First-principles data

isolated slab with 8 metal-atom layers built from bulk ferroelectric Pca21 Hf₀.₅Zr₀.₅O₂ in the (101) orientation, polar axis c, Hf and Zr in alternate planes, with 2 × (OH⁻ added on the positive face and H⁺ added on the negative face) per 37 Å² cell / r²SCAN on r²SCAN+rVV10 geometries (remark: not checked against measurements) / parent bulk phase energy with the monoclinic (P21/c) bulk set to zero: 54.6 meV per cation
isolated slab with 6 metal-atom layers built from bulk ferroelectric Pca21 ZrO₂ in the (001) orientation, polar axis c, with 2 × (F⁻ added on the positive face and O replaced by F on the negative face) per 27 Å² cell, faces named by its polarization as cut / r²SCAN on r²SCAN+rVV10 geometries (remark: not checked against measurements) / parent bulk phase energy with the monoclinic (P21/c) bulk set to zero: 50.0 meV per cation
a free-standing (101) film of 8 cation layers cut from polar orthorhombic (Pca21) HfO2, polar axis c, 1×2 cell, with 3 × (OH⁻ added on the positive face and H⁺ added on the negative face) per 73 Å² cell / r²SCAN on r²SCAN+rVV10 geometries (remark: not checked against measurements) / parent bulk phase energy with the monoclinic (P21/c) bulk set to zero: 61.7 meV per cation